Simulation summary

[rev-vdW-DF2] the reaction MoO2Cl2* → MoO2Cl* + Cl* on Mo(110) precovered with 3.6 C2H5 per nm², 1.12 nm² cell (remark: this method missed its lab check on clean surfaces' barriers; it may split as it lands; no saddle, and the path may rise further): activation energy along the proposed path, from the adsorbed reactant = 0.16 eV